Computed values

## titanium aluminum carbide 312 [P63/mmc]
r²SCAN+rVV10 results
density of states within about 0.4 eV of the Fermi level: 0.297 states/eV per atom

## orthorhombic dicobalt phosphide
GGA-PBEsol results
remark: doubtful
density of states within about 0.4 eV of the Fermi level: 0.926 states/eV per atom

## W2Sn2S3Se5 [P3m1], at 4 GPa
DFT-LDA results
density of states within about 0.4 eV of the Fermi level: 0.295 states/eV per atom

## Fe2GaO4 [Imma], biaxially strained by +2.4% in the (001) plane
GGA-PBE results
remark: doubtful
density of states within about 0.4 eV of the Fermi level: 0.531 states/eV per atom
spin polarisation near the Fermi level: 2.55 %

## LiNbS2 [P-3m1]
DFT-LDA results
density of states within about 0.4 eV of the Fermi level: 0.328 states/eV per atom

## WHf2SiO8 [Pm], at 4.5 GPa
vdW-DF-C09 results
density of states within about 0.4 eV of the Fermi level: 0.228 states/eV per atom

## AgAl5 [Pmmn], at 1.5 GPa
r2SCAN meta-GGA results
density of states within about 0.4 eV of the Fermi level: 0.376 states/eV per atom

## Ni [Fm-3m], no spin
WC results
remark: doubtful
density of states within about 0.4 eV of the Fermi level: 2.117 states/eV per atom